DFT results

Crystal  Symmetry  Functional  Result
triclinic ReAcO4F2  P1  r²SCAN + SOC  valence-band spin splitting 150 meV; conduction-electron spin splitting 44 meV; conduction-band spin-splitting coefficient α 0.23 eV Å
cubic Rh6Fe2B  Fm-3m  DFT (r2SCAN)  elastic constant C11 355 GPa; elastic constant C12 179 GPa; elastic constant C44 112 GPa
monoclinic Ni5CoTi6  C2/m  DFT (r2SCAN)  plasma frequency 2.92 eV; square root of the mean-square Fermi velocity 2.45 ×10⁵ m/s; ρ0 × λ 16.1 ×10⁻¹⁶ Ω m²; minimum plasma energy ħω_p 2.09 eV; maximum Drude plasma frequency 3.46 eV; figure of merit ρλ along the optimal transport axis 12.0 ×10⁻¹⁶ Ω m²
Cr2ZrO8  Pmn21  DFT (r2SCAN)  Eg (r2SCAN, no SOC) 2.61 eV
rhombohedral BiGdRa2O6  R-3  hybrid DFT (HSE06)  computed band gap 3.48 eV
orthorhombic Ga2Mg5Sr  Immm  DFT (r2SCAN)  imaginary part of the dielectric constant due to interband transitions at 0.5 eV 32; imaginary part of the dielectric constant due to interband transitions at 0.75 eV 24; imaginary part of the dielectric constant due to interband transitions at 1 eV 21; imaginary part of the dielectric constant due to interband transitions at 1.25 eV 24; imaginary part of the dielectric constant due to interband transitions at 1.5 eV 32; imaginary part of the dielectric constant due to interband transitions at 2 eV 27
trigonal CaKAsI6  P312  r²SCAN+rVV10  energy above the ground-state hull 53 meV atom⁻¹; E_coh 2.69 eV atom⁻¹; theoretical density 4.01 g cm⁻³; spin-orbit-corrected formation energy per atom -1.021 eV atom⁻¹
monoclinic AlBr3  P21/c  r²SCAN+rVV10  electron effective mass 0.42 m_0
tetragonal ScY2CSb  P4/mmm  DFT (r2SCAN)  imaginary part of the dielectric constant due to interband transitions at 0.5 eV 15; imaginary part of the dielectric constant due to interband transitions at 0.75 eV 14; imaginary part of the dielectric constant due to interband transitions at 1 eV 23; imaginary part of the dielectric constant due to interband transitions at 1.25 eV 14; imaginary part of the dielectric constant due to interband transitions at 1.5 eV 15; imaginary part of the dielectric constant due to interband transitions at 2 eV 7.8
orthorhombic NbPN3  Amm2  DFT (r2SCAN)  elastic constant C11 470 GPa; elastic constant C12 87.0 GPa; elastic constant C13 132 GPa; elastic constant C22 393 GPa; elastic constant C23 167 GPa; elastic constant C33 248 GPa
monoclinic C3H3CsN2O3S  P21/c  r²SCAN+rVV10  elastic constant C46 2.6 GPa
KAmAsS4  P21/m  r²SCAN+rVV10 shifted to the HSE06 gap  zero-frequency electronic refractive index 2.75; electronic part of the relative permittivity (εel) 7.57; RI at 589 nm 1.92; Δn (long-wavelength limit) 0.567; birefringence (λ = 589 nm) 0.556; lowest photon energy with direct absorption coefficient α_dir ≥ 1 μm⁻¹ 0.98 eV
monoclinic C4H11BBrF4N  P21/m  r²SCAN+rVV10 shifted to the HSE06 gap  n(589 nm) at 46° from the a axis 1.52; refractive index n along [010] at λ = 589 nm 1.52; refractive index at 589 nm at 31° to the c axis 1.60
Ca6AgGa  I4/mmm  DFT (r2SCAN)  bulk modulus K 25 GPa
cubic ZnRhRuNb  F-43m  DFT (r2SCAN)  shortest Nb–Rh bond length 2.66 Å; shortest Nb–Ru bond length 2.66 Å; shortest Ru–Zn bond length 2.66 Å
cubic AlZn4Mg  F-43m  DFT (r2SCAN)  number of electrons in occupied 3d states per Zn atom 10; DOS-weighted average of E − EF over occupied Zn 3d states -8.21 eV; number of electrons in occupied 3p states per Al atom 3.3; DOS-weighted average of E − EF over occupied Al 3p states -3.98 eV
trigonal IrFeBaO6  P312  r²SCAN+U  d ln M/d ln V 0.30; bulk modulus B 77.1 GPa
tetragonal Al2RhCoFe2Hf2  P-4m2  DFT (r2SCAN)  electric field gradient Vzz at Hf 3.09 ×10²¹ V/m²; η of the EFG at Hf 0.91; Hf quadrupolar coupling constant CQ (absolute value) 252 MHz; highest-frequency Hf NQR line 49.2 MHz; electric field gradient Vzz at Co -0.58 ×10²¹ V/m²; η of the EFG at Co 0.00
BaAu2GeTe4  I222  r²SCAN+rVV10  electronic density of states N(EF) with SO coupling 0.04 per eV per atom
triclinic PuHCl4  P-1  hybrid DFT (HSE06)  computed smallest direct gap 3.45 eV
CaFeSiO4·H2O  Cc  r²SCAN+U  volume 10.9 A^3/atom
InVO4  C2/m  DFT (r2SCAN)  electron effective mass 1.90 m_0
inverse spinel Ga2CuO4  P4122  DFT (r2SCAN)  bulk modulus K 195 GPa
monoclinic Ga4Co3  C2/m  DFT (r2SCAN)  plasma frequency 2.67 eV; square root of the mean-square Fermi velocity 4.03 ×10⁵ m/s; ρ0 × λ 34.9 ×10⁻¹⁶ Ω m²; minimum plasma energy ħω_p 2.33 eV; maximum Drude plasma frequency 2.85 eV; figure of merit ρλ along the optimal transport axis 31.4 ×10⁻¹⁶ Ω m²